Simulation summary

## Pd₄Pt₄Ag intermetallic (I4/mmm, #139)
SevenNet-l3i5 (machine-learned potential) results
cell volume per atom: 15.8 A^3/atom